Computed values

two-atom system of uncharged H and Na in free space, lowest potential curve found, separated-atom asymptote set to zero; scalar-relativistic ωB97M-V (remark: not checked against measurements); E$_{int}$ at R = 1.2 Å 0.631 eV; E$_{int}$ at R = 1.3 Å -0.342 eV; E$_{int}$ at R = 1.4 Å -1.020 eV
bare RuAl(110), O atom (in CO; bonded to C) of reacted Co(CO)3(NO) (split into C2CoNO3 (on Al and Ru) and CO (on Ru)), coverage 1.00 per nm²; RPBE ΔSCF on r2SCAN+rVV10 geometries (remark: not checked against measurements; other products may be lower); O 1s XPS chemical shift referenced to O bonded to C in the free Co(CO)$_{3}$(NO) molecule after addition of the adsorbate-free surface's work function -3.58 eV
gaseous CrS, name: chromium monosulfide; ωB97X-D3(BJ); Hirshfeld charge q(Cr) 0.39 e; Hirshfeld charge q(S) -0.39 e; Hirshfeld spin population ρ$_{spin}$(Cr) 4.60; Hirshfeld spin population ρ$_{spin}$(S) -0.60
self-trapped holes (a peroxide at charge +2) in amorphous In-Ga-Zn oxide (In:Ga:Zn = 5:1:6), on atoms within a few Å of an O site at the top of the valence band, originally bonded to Zn at 1.99 Å, Zn at 2.01 Å, In at 2.10 Å, Zn at 2.17 Å, Fermi level at the conduction band minimum, against the perfect film; DFT-r2SCAN (remark: a learned potential made the glass; not checked against measurements, and a related check on crystals missed; one site in one model; the holes would rather be in the valence band); charged-state formation energy (q = +2) 2.96 eV
two-atom system of uncharged Li and As in free space, lowest electronic state found, unrestricted calculation; scalar-relativistic r2SCAN; number of unpaired electrons (n$_{α}$ − n$_{β}$) at r = 0.8 Å 0.00; number of unpaired electrons (n$_{α}$ − n$_{β}$) at r = 0.9 Å 0.00; number of unpaired electrons (n$_{α}$ − n$_{β}$) at r = 1 Å 0.00; number of unpaired electrons (n$_{α}$ − n$_{β}$) at r = 1.1 Å 0.00; number of unpaired electrons (n$_{α}$ − n$_{β}$) at r = 1.2 Å 0.00; number of unpaired electrons (n$_{α}$ − n$_{β}$) at r = 1.3 Å 0.00
c-Si (Fd-3m) at a substitutional N doping level of 7.7×10²⁰ cm⁻³ (atomic fraction 1.56%), periodic impurity array (q = 0), undoped r2SCAN latt. params., site sym. 3m, w/o SOC; HSE06 on r2SCAN geometries (remark: not checked against measurements; another form is close in energy, and other methods may prefer it; other states lie between the host-like edges); calculated doping-induced change in the separation of the host-like conduction and valence band edges -0.020 eV; calculated minimum filled-to-empty band gap E$_{gap}$ of the doped material across the Brillouin-zone sampling points 0.679 eV
p(2×2)-O/Ir(111) (0.25 ML, fcc hollow), surface Ir atom (bonded to 9 Ir, and to Br of the adsorbate; 1.2 Å below the adsorbate-free surface's top heavy atom) beside intact adsorbed HBr, surface concentration Γ = 0.98 nm⁻²; RPBE ΔSCF on r2SCAN+rVV10 geometries (remark: at best metastable, as a reacted form is lower); BE(Ir 4f7/2) relative to the Fermi edge with single-line experimental calibration 60.35 eV; Ir 4f7/2 core-level shift with respect to the substrate line -0.46 eV
corundum (Al$_{2}$O$_{3}$), Cl-Si pair (Cl$_\text{O}$–Si$_\text{Al}$), charge 0, atom: Si with 3 O at 1.71 to 1.74 Å, part of the defect; HSE06 ΔSCF on r2SCAN geometries (remark: such values missed their lab check; the frozen core may make Si's shifts 10 to 20% too large); Si 2p core-level binding energy shift relative to substitutional Si on the Al site in charge state +1 -3.05 eV
an O vacancy near the interface of amorphous HfO2 on amorphous InGaZnO4, 1.5 Å into the amorphous HfO2 from interface 2, total charge +2, reaction: among the atoms of H in the O vacancy + H on a nearby anion, a step that breaks Hf-O, Hf-O, Hf-O and O-H and forms Hf-O, Hf-O and O-H; DFT-r2SCAN (remark: one path at one site in one model; a more direct path may be much lower; not checked against measurements); forward energy barrier 1.34 eV; barrier height for the reverse reaction 1.30 eV
a-InGaZnO (In:Ga:Zn = 4:1:1), O atom (bonded to 2 In and 2 Zn; 2.76 Å from the defect) at interstitial H (charge -1; as a hydroxyl; nearest metals In at 2.5 Å, Zn at 2.6 Å, In at 2.7 Å, In at 2.7 Å and In at 3.0 Å); HSE06 on r2SCAN geometries (remark: such values missed their lab check; a learned potential made the glass; it may ionize in a larger cell; metals trap two of the electrons, and in HSE06 such forms are almost never as stable as charge +1); ¹⁷O quadrupolar coupling constant C_Q -1.36 MHz
β-Ga$_{2}$O$_{3}$ in C2/m, Cu on the Ga site, at the Ga site with 6 O neighbors (average distance 2.00 Å), spin moment 2 μB in the 0 charge state and 1 μB in the -1 charge state; DFT-HSE06 (remark: such values missed their lab check); relaxation energy in charge state 0, from the equilibrium geometry of charge state -1 0.95 eV; electron–phonon coupling strength (Huang–Rhys factor) in charge state 0, from the geometry of charge state -1 18; effective harmonic phonon energy of the q = 0 potential energy curve in the 0/-1 configuration coordinate diagram 45 meV; relaxation energy in charge state -1, from the equilibrium geometry of charge state 0 1.00 eV; electron–phonon coupling strength (Huang–Rhys factor) in charge state -1, from the geometry of charge state 0 21; effective harmonic phonon energy of the q = -1 potential energy curve in the 0/-1 configuration coordinate diagram 41 meV
bare W(110), reaction HfCp(NMe2)3 → Hf(NMe2)3* + C5H5* (HfCp(NMe2)3 = (cyclopentadienyl)tris(dimethylamido)hafnium), 1.13 nm² cell, gas at 10 Pa; transition-state theory on r2SCAN+rVV10 (remark: this method missed its lab check on sticking probabilities; a higher saddle may lie on the way; crowded by its periodic images; the adsorbed molecule has a nearly broken bond; the product can fall back, so it assumes a further step that takes 1 s; the saddle may be that of another motion; with estimated vibrations); log10 of net reaction events per site per second at 150 °C, disregarding competing reactions -7.0; log10 of net reaction events per site per second at 250 °C, disregarding competing reactions -6.0; log10 of net reaction events per site per second at 350 °C, disregarding competing reactions -5.4; log10 of net reaction events per site per second at 450 °C, disregarding competing reactions -5.0